Calculated properties

Task: estimate the PET-MAD, on structures that it relaxed and DFT didn't result for the (102) surface of NdMgSnSb [P4/nmm, tetragonal] (remark: on (102), nearest to Nd and Sn).
Answer: activation energy for NH3* dissociation (ML potential energies and geometries) 0.78 eV, energy of the NH3 dissociation transition state, optimised and evaluated with a machine-learned interatomic potential -0.47 eV and co-adsorption energy of neighbouring NH3 fragments from a machine-learning interatomic potential at its own optimised geometries -1.76 eV